1. CsKCoF5 in Cmcm: PBE+U largest local spin magnetic moment μ_spin 3.200 Bohr magnetons
2. KScZr2O6 in Amm2: DFT-PBE density ρ 4.172 g/cc, avg. NN distance r_NN 2.100 angstrom, lattice parameter a 8.265 angstrom, b lattice parameter 5.750 angstrom, unit cell dimension c 6.071 angstrom, average of the 4 shortest interatomic distances from the Zr site 2.052 angstrom
3. SnSSe in P63mc, +1.5% biaxial strain in the (0001) plane, other dimensions held: PBE+D3(BJ) (remark: without LO-TO splitting) maximum zone-center phonon frequency (no LO-TO splitting) 308 cm^-1
4. PbSnO2 in P4mm, +2% uniaxial strain along [001]: LDA (VWN) hole effective mass (harmonic mean over directions) 2.363 m₀
5. Ga3As2Sb in P3m1: DFT-PBE E_f -0.25 eV atom⁻¹
6. MgZnSn2O6 in R3: MACE-MPA-0 (machine-learned potential) lowest optical phonon frequency at Γ (imaginary shown as negative) 113.2 cm^-1
7. PbGe7 in P3m1: DFT-PBEsol near-Fermi-level density of states (DOS, window half-width ≈ 0.2 eV) 0.142 states/eV per atom
8. Ga3AlB2N6 in Amm2, at 1 GPa: rev-vdW-DF2 lattice parameter a 6.426 angstrom, b lattice parameter 2.895 angstrom, unit cell dimension c 15.76 angstrom, density ρ 3.873 g/cc, avg. NN distance r_NN 1.636 angstrom, shortest Al–neighbor distance in the first coordination shell 1.769 angstrom
9. ScRuFe2O6 in R3, +2.25% shear strain between [0001] and [11-20]: SevenNet-l3i5 (machine-learned potential) total energy per atom referenced to zero strain 0.841 meV per atom, τ_shear 1.061 GPa
10. Zn4SSeTe2 in P-42m: GLLB-SC hole effective mass (harmonic mean over directions) 0.256 m₀
11. IrCoGeSi in P21, -2% uniaxial strain along [001]: DFT-PBEsol (remark: doubtful: the average over energy may be far from the value at the Fermi level itself, and can even change the other way) near-Fermi-level density of states (DOS, window half-width ≈ 0.2 eV) 0.307 states/eV per atom
12. PtNiAl2 in Pmn21, +1.5% biaxial strain in the (100) plane, other dimensions held: DFT-PBE near-Fermi-level density of states (DOS, window half-width ≈ 0.2 eV) 0.372 states/eV per atom, total energy per atom referenced to zero strain 5.429 meV per atom, average in-plane stress (σ_xx + σ_yy)/2 (tensile > 0) 4.064 GPa
13. InN in P-6m2: rev-vdW-DF2 (remark: doubtful) near-Fermi-level density of states (DOS, window half-width ≈ 0.2 eV) 0.211 states/eV per atom
14. CrVS4 in P2/m, -4.5% biaxial strain in the (001) plane: PBE+D3(BJ) magnetization M 0.00 μB/atom
15. MgCd2S3 in P63mc, +2% biaxial strain in the (10-10) plane: DFT (LDA) hole effective mass (harmonic mean over directions) 0.385 m₀, total energy per atom referenced to zero strain 4.755 meV per atom, average in-plane stress (σ_xx + σ_yy)/2 (tensile > 0) 1.604 GPa
16. MnBi in P63/mmc, at 4.5 GPa: DFT-PBEsol magnetization M 1.60 μB/atom; vs experiment: MnBi (NiAs type, low-temperature phase, P63/mmc) at ambient pressure: saturation moment per atom = 1.92 μB